Computed values

formula  space group  case  theory  remark  result
α-cristobalite SiO2(101) with 4.9 single silanols per nm²  -  C atom (in C6H17N3Sn; bonded to 2 H and N) of the adsorbed product of the step O-Sn(NMe2)3* + H → O-Sn(NMe2)2(NMeCH2)* + H2 (earlier: Sn(NMe2)4 binds at O-H and loses NMe2 as HNMe2), coverage 0.61 per nm²  PBEsol ΔSCF on r2SCAN+rVV10 geometries  not checked against measurements; the product may have lower forms; about the mean of a spin-split line  core-level C 1s binding-energy shift (relative to C bonded to 3 H and N in gaseous Sn(NMe2)4) -0.55 eV
cleavage of the Si–H bond in the SiH(SiH3)2–H cluster model of silicon by F⁻ in aqueous solution  -  1 further explicit water, etchant at 1 mol/L, associative path  r2SCAN-D4/SMD//B3LYP-D4  this method missed its lab check; with so few waters the separated reactants lie too high, so the etchant seems too reactive  Gibbs energy barrier at 25 °C (largest rise from the reactants or any minimum reached first) 66.1 kJ/mol; log10 of the Eyring rate per bond in s⁻¹ (25 °C, 1 mol/L of etchant) 1.2
reaction Mo(cyclo[C(CH2CH2)CHCHCHCH])(EtCp)* → Mo(EtCp)* + cyclo[C(CH2CH2)CHCHCHCH]* on Mo(110)  -  -  harmonic transition-state theory on r2SCAN+rVV10//rev-vdW-DF2  the same calculation in rev-vdW-DF2 missed its lab check on barriers  log10 of the forward rate constant in s⁻¹ (200 °C) 4.8; log10 of the forward rate constant in s⁻¹ (300 °C) 6.4; log10 of the forward rate constant in s⁻¹ (400 °C) 7.5; log10 of the backward rate constant in s⁻¹ (300 °C, per site at unit coverages) 5.5
an isolated pair of neutral N and Ba atoms  -  lowest electronic state found, relative to the separate atoms  scalar-relativistic r2SCAN  not checked against measurements  interaction energy (0.5 Å apart) 783.0 eV; interaction energy (0.6 Å apart) 447.1 eV; interaction energy (0.7 Å apart) 272.0 eV; interaction energy (0.8 Å apart) 171.0 eV; interaction energy (0.9 Å apart) 106.5 eV; interaction energy (1 Å apart) 64.47 eV
H atom transfer from adsorbed CH2 to the Si-terminated Mo3Si(110) surface, leaving CH*  -  -  rev-vdW-DF2  -  C-H distance in the transition state (breaking bond) 1.82 Å; magnitude of the transition state's imaginary frequency (rigid slab) 540 cm-1; net Bader charge on the adsorbate in the transition state -1.31 e; zero-point correction to the forward barrier -0.14 eV
alpha-Al2O3  R-3c  Ge on Al's site, charge -1, no free-carrier scattering, averaged over directions  HSE06 (partly with r2SCAN force constants) + T-matrix and Boltzmann transport  the same calculation in r2SCAN missed its lab check on dopants that give free carriers; the defect's scattering is probably a little low  threshold defect concentration (lowering the lattice thermal conductivity at 300 K by 10%) 2.2e+19 cm⁻³; threshold defect concentration (lowering the lattice thermal conductivity at 300 K by 50%) 4e+20 cm⁻³
Ru  P63/mmc, No. 194  step along the [-12-10] direction, of the type produced by an offcut toward (0001), on the (10-11)-oriented surface, monolayer-high step on the unreconstructed (20-23) vicinal surface, 10.8 Å wide terraces with closely spaced top two planes, edge termination second lowest in PBEsol energy, with 7-fold coordinated Ru as its least coordinated atom  r2SCAN+rVV10 on rescaled PBEsol geometries  run without spin, though a magnetic state lies lower; such dipoles came out smaller than the few measured ones  step dipole moment per period (positive if it lowers the work function) 0.203 D
ordered Hf0.5Zr0.5O2  Pc, No. 7  substitutional La on the Hf site (LaHf), polar orthorhombic phase, Hf and Zr in alternate (001) planes, charge +1, spin 1, about C1 symmetry, nucleus: La with 8 O at 2.29 to 3.04 Å, part of the defect, 4.7 Å from the atom with the most spin  HSE06 hybrid DFT  a lower, rearranged state exists; the defect's images may have set the spin's place; the isotropic part lacks core polarization  principal ¹³⁹La hyperfine value (smallest in size) 36.6 MHz; principal ¹³⁹La hyperfine value (middle in size) 60.8 MHz; principal ¹³⁹La hyperfine value (largest in size) 114 MHz